Calculated properties

## LaLuO₃ with the perovskite structure, (111) film at +2% biaxial strain, space group P21/c
PBEsol results
remark: not checked against measurements
strain energy referenced to the fully relaxed, stress-free cell: 30.7 meV per formula unit
average in-plane normal stress (positive in tension): 3.8 GPa

## hydroxylated anatase TiO2(001), with 4.7 terminal OH per nm², N atom (bonded to H, C and N; donating an H bond to O) of intact adsorbed 1,2,4-triazole, coverage 0.78 per nm²
HSE06 ΔSCF on r2SCAN+rVV10 geometries results
remark: the real surface's full reconstruction is left out
N 1s core ionization energy (relative to the vacuum level of the surface with no adsorbate, calibrated using one experimental peak): 406.98 eV

## protonolysis reaction TaI₅ + (CH₃)₂NNH₂ → Ta(CH₃N(CH₃)NH)I4 + HI in the gas phase
ωB97X-D3(BJ) results
reaction entropy change ΔS at 298 K and a pressure of 1 bar: -24.5 J/(mol K)
ΔZPE_rxn: -13.2 kJ mol⁻¹

## HfZrO₄ (HZO) (No. 7), tantalum–nitrogen complex (TaHf–NO), polar orthorhombic phase, Hf and Zr in alternate (001) planes, charge +2, at a 3-fold site of O, C1 symmetry, local vibrational mode: the only one
PBEsol at r2SCAN's lattice results
remark: its lab check passed, but had no case like this; may lie within the host's longitudinal optical band
ω_harm: 819 cm⁻¹

## amorphous gallium zinc oxide with an atomic Ga:Zn ratio of 2:1, O atom (bonded to 3 Ga; 2.98 Å from the defect) at interstitial H (charge -1; as H on metal; nearest metals Ga at 1.6 Å, Ga at 3.3 Å, Ga at 3.4 Å, Ga at 3.5 Å and Ga at 3.5 Å)
LAK on r2SCAN geometries results
remark: such values missed their lab check; a learned potential made the glass; usually not the lowest form at this charge
¹⁷O C_Q: 4.63 MHz

## clean (100) surface of copper, surface Cu atom (bonded to 8 Cu, and to Al of the adsorbate; level with the adsorbate-free surface's top heavy atom; one of 3 alike) beside the adsorbed product of the step AlMe3 → AlMe2* + Me*, coverage 0.99 per nm²
r2SCAN ΔSCF on r2SCAN+rVV10 geometries results
remark: its lab check passed, but had no case like this; the product may have lower forms
binding energy of the Cu 2p3/2 photoemission line (zero at the Fermi level, calibrated using one measured line): 932.76 eV
binding energy offset of the copper 2p3/2 photoemission peak from the substrate's own peak: -0.04 eV
ΔBE_initial(Cu 2p3/2) vs. substrate peak: -0.16 eV
ΔBE_final(Cu 2p3/2) vs. substrate peak: 0.12 eV

## bare Co(0001), Ru atom (bonded to 8 C, and to 3 Co of the surface) of intact adsorbed (benzene)(1,3-cyclohexadiene)ruthenium, coverage 1.19 per nm²
PBEsol ΔSCF on r2SCAN+rVV10 geometries results
remark: not checked against measurements; partly dissociated, with a bond stretched by over 18%; less sure for a transition metal in a compound
core-level Ru 3d5/2 binding-energy shift (relative to Ru bonded to 10 C in gaseous Ru(C6H6)(chd), after adding the adsorbate-free surface's work function): -0.36 eV

## hexagonal germania, interstitial palladium atom (Pdᵢ)
G₀W₀@r2SCAN + r2SCAN relaxation energies results
remark: a lower state may be missing; less sure for a partly filled d or f shell; a charge may not be stable; the host's gap may be too narrow; not converged with the cell's size; not checked against measurements
(2-/1-) double acceptor level above the valence band: 6.03 eV

## reaction Si2H6* → 2 SiH3* on Rh(111) precovered with 1.3 hfac per nm², 1.57 nm² cell, hfac: hexafluoroacetylacetonate
RPBE//rev-vdW-DF2 results
remark: not checked against measurements; it may split as it lands
reaction energy with each species adsorbed separately: -3.47 eV

## H-covered Si(001)-2×1, strained by −1.5% in its plane, reaction H* + H* → H2(g) (recombinative desorption; both atoms leave one Si atom) with both atoms from the first of two neighbouring top atoms that aren't dimerised (SiH-H and SiH-H), 2.29 nm² cell
rev-vdW-DF2//r2SCAN+rVV10 results
remark: not checked against measurements; includes a rearrangement after desorption
energy required to desorb the gaseous product: -0.25 eV

## antipolar Pbca phase of ZrO₂ with In substituted on 6.25% of the cation sites and 1.56% of the O sites vacant for charge compensation, clamped to the polar phase's (001) plane at +2% biaxial strain, in its own lowest orientation, one quasi-random Zr30In2O63 cell
HSE06 on r2SCAN+rVV10 geometries results
remark: not checked against measurements
energy relative to the polar orthorhombic Pca2_1 film: -9.6 meV per formula unit

## GaAs (F-43m) with Pb on 1.56% of the Ga sites (3.4×10²⁰ cm⁻³), periodic array of neutral dopants, at the undoped r2SCAN lattice, no spin-orbit coupling
LAK on r2SCAN geometries results
remark: not checked against measurements; its carriers are neither clearly free nor bound
M_tot per dopant: 0.91 μB
local magnetic moment of Pb: 0.13 μB
contribution of Pb's neighbours to the magnetic moment: 0.36 μB

## a single Pt adatom on Mo(110) under 3% of biaxial compression
RPBE results
remark: the same calculation in r2SCAN+rVV10 missed its lab check on metal adatoms
atomic adsorption energy with respect to the isolated atom (negative means binding): -5.670 eV

## C (carbon) (No. 227), boron interstitial at the Lomer edge dislocation, Burgers vector 1/2⟨110⟩, line along ⟨110⟩, glide plane (001), core structure: 5/7 ring, one defect per 10.1 Å of line
HSE06 on r2SCAN geometries results
remark: not checked against measurements; the crystal between the cell's cores is strongly sheared
equilibrium charge state q at the dislocation core for E_F = E_VBM + E_g/2: -1 e
stable q (bulk site, E_F − E_V = E_g/2): -1 e
core-site defect level (+1/0) above bulk E_v: 0.35 eV
core-site defect level (0/-1) above bulk E_v: 1.79 eV
core-site defect level (-1/-2) above bulk E_v: 3.81 eV
ε(+1/0) − E_VBM in the bulk: 1.15 eV

## reaction of HF with SiH₂(GeH₃)–OH (model compound for SiGe) that cleaves the Si–O linkage in aqueous solution, 3 further explicit waters, etchant at 1 mol/L, associative path
ωB97M-V/SMD//B3LYP-D4 results
remark: this method missed its lab check
electronic energy of the pre-reaction complex with respect to the separated reactants: -29.8 kJ mol⁻¹
electronic energy of the first transition state (Si–F bond formation with 2 hydrogen transfers) with respect to the isolated reactants: -0.1 kJ mol⁻¹
electronic energy of the first intermediate (adduct) relative to the separated reactants: -1.7 kJ mol⁻¹
electronic energy change from the isolated reactants to transition state 2 (2 transfers of hydrogen): -3.3 kJ mol⁻¹
ΔE_elec of INT2 (adduct) vs. separated reactants: -48.5 kJ mol⁻¹
electronic energy change from the isolated reactants to the product complex: -45.5 kJ mol⁻¹

## half-SH, half-H terminated Ge(100)-(2×1) surface (one of each per dimer, every SH on the same side of the row), etch step (*Ge)2(*GeH)Ge(SH) + H2O(g) + H2O(g) → (*Ge)2Ge(OH)(SH) + *GeH2 + H2O(g) (H2O breaking the Ge-Ge dimer bond, with a second H2O as the proton's relay), at a site where one Ge atom starts bonded to S at 2.26, Ge at 2.45, Ge at 2.46, Ge at 2.50 Å, 1.28 nm² cell
ωB97M-V//r2SCAN+rVV10 results
remark: not checked against measurements
coadsorption energy of the two molecules before reaction (negative = bound): -1.01 eV
energy of the separated products relative to the separated reactants: -0.15 eV
reaction energy from the separated reactants to the adsorbed products, before desorption: -0.53 eV
E_des(product): 0.38 eV